{"compound": "MoO2(NH2) → MoO2 + NH2 (gas phase)", "method": "PBE0-D3(BJ)//ωB97X-D3(BJ)", "remark": "not checked against measurements", "D_0 [eV]": 4.13}
{"compound": "gas-phase dissociation ZnEt2(NCMe) → ZnEt(NCMe) + C2H5", "system": "NCMe: acetonitrile", "method": "r2SCAN-D4//ωB97X-D3(BJ)", "remark": "not checked against measurements", "D_0 [eV]": 2.49}
{"compound": "the gas-phase dissociation Hf(SiMe3)(OMe)3 → Hf(OMe)3 + SiMe3", "method": "r2SCAN-D4//ωB97X-D3(BJ)", "remark": "not checked against measurements", "D_0 [eV]": 2.58}
{"compound": "gas-phase dissociation PO(OMe)2 → P(OMe)2 + O", "method": "ωB97M-V//ωB97X-D3(BJ)", "remark": "not checked against measurements", "D_0 [eV]": 5.33}
{"compound": "removal of one hydrogen atom from an isolated AlH(NH2)2 molecule to leave Al(NH2)2", "method": "r2SCAN-D4//ωB97X-D3(BJ)", "remark": "not checked against measurements", "D_0 [eV]": 3.54}
{"compound": "homolytic cleavage of the Cd–S bond in gaseous CdS", "method": "CCSD(T)//ωB97X-D3(BJ)", "remark": "not checked against measurements", "D_0 [eV]": 0.99}
{"compound": "gas-phase dissociation TiH(NHMe)3 → TiH(NHMe)2 + NHMe", "method": "ωB97M-V//ωB97X-D3(BJ)", "remark": "not checked against measurements", "D_0 [eV]": 3.50}
{"compound": "the gas-phase dissociation GaMe2(SiH3) → GaMe2 + SiH3", "method": "CCSD(T)//ωB97X-D3(BJ)", "remark": "not checked against measurements", "D_0 [eV]": 2.98}
{"compound": "Rh(OAc)2 → Rh(OAc) + OAc (gas phase)", "method": "r2SCAN-D4//ωB97X-D3(BJ)", "remark": "not checked against measurements", "D_0 [eV]": 4.01}
{"compound": "removal of one oxygen atom from an isolated IrOBr3 molecule to leave IrBr3", "method": "r2SCAN-D4//ωB97X-D3(BJ)", "remark": "not checked against measurements", "D_0 [eV]": 4.32}
{"compound": "gas-phase dissociation Ru(tBu-dad) → Ru + tBu-dad", "system": "tBu-dad: 1,4-di-tert-butyl-1,4-diazabutadiene", "method": "r2SCAN-D4//ωB97X-D3(BJ)", "remark": "not checked against measurements; a ground state's spin is unsure; an atom's spin-orbit lowering may be too small", "D_0 [eV]": 2.76}
{"compound": "ReO3(OH) → ReO3 + OH (gas phase)", "method": "r2SCAN-D4//ωB97X-D3(BJ)", "remark": "not checked against measurements", "D_0 [eV]": 4.71}
{"compound": "gas-phase dissociation Rh(NMe2) → Rh + NMe2", "method": "PBE0-D3(BJ)//ωB97X-D3(BJ)", "remark": "not checked against measurements; a ground state's spin is unsure; an atom's spin-orbit lowering may be too small", "D_0 [eV]": 2.13}
{"compound": "gas-phase dissociation BMe(NMe2)2 → B(NMe2)2 + CH3", "method": "r2SCAN-D4//ωB97X-D3(BJ)", "remark": "not checked against measurements", "D_0 [eV]": 3.91}
{"compound": "gas-phase dissociation GeF4(NCMe) → GeF3(NCMe) + F", "system": "NCMe: acetonitrile", "method": "r2SCAN-D4//ωB97X-D3(BJ)", "remark": "not checked against measurements", "D_0 [eV]": 5.14}
{"compound": "Co(CO)(NO)(PF3) → Co(CO)(NO) + PF3 (gas phase)", "method": "PBE0-D3(BJ)//ωB97X-D3(BJ)", "remark": "not checked against measurements", "D_0 [eV]": 1.28}
{"compound": "gas-phase dissociation SiMe(NH2)2 → SiMe(NH2) + NH2", "method": "B2GP-PLYP-D3(BJ)//ωB97X-D3(BJ)", "remark": "not checked against measurements", "D_0 [eV]": 2.82}
{"compound": "the gas-phase dissociation Rh(MeCp)2 → Rh(MeCp) + MeCp", "method": "r2SCAN-D4//ωB97X-D3(BJ)", "remark": "not checked against measurements", "D_0 [eV]": 3.85}
{"compound": "gas-phase dissociation AlMe3(NH3) → AlMe2(NH3) + CH3", "method": "CCSD(T)//ωB97X-D3(BJ)", "remark": "not checked against measurements", "D_0 [eV]": 3.66}
{"compound": "gas-phase dissociation Mo(CO)(PMe3) → Mo(PMe3) + CO", "method": "PBE0-D3(BJ)//ωB97X-D3(BJ)", "remark": "not checked against measurements; a ground state's spin is unsure", "D_0 [eV]": 1.74}
{"compound": "removal of one fluorine atom from an isolated C2F2 molecule to leave C2F", "system": "parent molecule: difluoroacetylene", "method": "B2GP-PLYP-D3(BJ)//ωB97X-D3(BJ)", "remark": "not checked against measurements", "D_0 [eV]": 5.39}
{"compound": "gas-phase dissociation TiCpH2 → TiCpH + H", "method": "B2GP-PLYP-D3(BJ)//ωB97X-D3(BJ)", "remark": "not checked against measurements", "D_0 [eV]": 2.37}
{"compound": "gas-phase dissociation RhMeCl2 → RhCl2 + CH3", "method": "r2SCAN-D4//ωB97X-D3(BJ)", "remark": "not checked against measurements; a ground state's spin is unsure", "D_0 [eV]": 2.12}
{"compound": "removal of one chlorine atom from an isolated HfCl2(OH)2 molecule to leave HfCl(OH)2", "method": "B2GP-PLYP-D3(BJ)//ωB97X-D3(BJ)", "remark": "not checked against measurements", "D_0 [eV]": 5.34}